crystal & symmetry & system & method & remark & result & expt. \\
\hline
MgZnTe2 & P-4m2, tetragonal & - & GGA-PBEsol & - & E_form -0.59 eV/atom & - \\
Hf2ZrSnS8 & P2/m, monoclinic & ε_biax = +3.6% in the (001) plane, all other strains zero & PBE+D3(BJ) & - & strain energy Es 25.14 meV atom⁻¹; average in-plane normal stress (+ tensile, − compressive) 4.952 GPa & - \\
TiSi & Cmmm, orthorhombic & uniaxial [001] strain of +0.8% & GGA-PBE & - & DOS within ~0.2 eV of EF 0.590 states/eV per atom; strain energy Es 0.522 meV atom⁻¹; uniaxial tensile stress (negative in compression) 1.267 GPa & - \\
cubic WO3 & - & under uniaxial strain of -3% in the [110] direction, other dimensions fixed & vdW-DF-C09 & - & strain energy Es 17.36 meV atom⁻¹; uniaxial tensile stress (negative in compression) -13.64 GPa & - \\
Hf2CdP2 & P4mm, tetragonal & at 10 GPa & r²SCAN & - & DOS within ~0.2 eV of EF 0.467 states/eV per atom & - \\
PdFeGaAl & P4mm, tetragonal & - & SevenNet-l3i5 (machine-learned potential) & - & c44 73.89 GPa; Poisson's ratio (Voigt–Reuss–Hill average) 0.374; longitudinal sound speed in the polycrystalline material 5.864 km/s; polycrystalline shear wave velocity 2.628 km/s; Debye temperature (elastic) 373.6 K & - \\
CoAg2Cu & Pmm2, orthorhombic & at 3 GPa & GGA-PBEsol & - & largest Co–ligand distance in the first coordination shell 2.767 Å; relative volume variation -1.962 % & - \\
Ni2Co3Al5 & P-6m2, hexagonal & at the lattice parameters of Ru2Co3Al5 & DFT-LDA & - & magnetic moment 0.54 μ_B/atom & - \\
Cu4Zn4AsP3 & P-43m, cubic & ε_biax = +3% in the (001) plane, all other strains zero & GGA-PBE & doubtful & strain energy Es 14.26 meV atom⁻¹ & - \\
Ca2TiTaO6 & I4/m, tetragonal & - & GGA-PBE & - & V/N 12.1 Å^3/atom & - \\
BaSr3Co4F16 & Cm, monoclinic & - & PBE+U & - & magnetic moment 0.50 μ_B/atom & - \\
B2 ScRu & Pm-3m, cubic & uniaxial [001] strain of -2.4% & GGA-PBE & without LO-TO splitting & ω_max(Γ) 214 cm-1 & - \\
bromellite (BeO) & - & under uniaxial strain of +3% in the [11-20] direction, other dimensions fixed & GW (G₀W₀@PBE) & - & theoretical minimum vertical band gap 9.972 eV & unstrained BeO (P63mc): band gap = 10.6 eV \\
wurtzite SnC & - & - & GGA-PBE & - & lowest optical phonon frequency at Γ (imaginary shown as negative) 97.53 cm-1 & - \\
HfZrN2F2 & P-4m2, tetragonal & - & GGA-PBEsol & - & E_form -2.45 eV/atom & - \\
cubic KAlO2 & - & - & PBE+SOC & - & theoretical minimum vertical band gap 3.040 eV & - \\